MFM capacitor at V = 0 (film: Pca21 Hf0.5Zr0.5O2 (001), both electrodes: W (110)), 8 cation planes thick, ordered alloy, bcc W strained to fit the film, abrupt single-domain model, polarization counted from cubic fluorite, with Nb in place of all the outermost cations and 1/2 O added for each outermost cation at its top interface, polarized toward the top interface, at the interface that the polarization points away from by r2SCAN+rVV10 (remark: not checked against measurements) -> 2D density of O(film)···W(electrode) close contacts 18.9 per nm², shortest O(film)–W(electrode) distance 2.07 Å, average O(film)–W(electrode) bond length 2.18 Å, 2D density of Zr(film)···W(electrode) close contacts 13.9 per nm², shortest Zr(film)–W(electrode) distance 2.94 Å, average Zr(film)–W(electrode) bond length 3.41 Å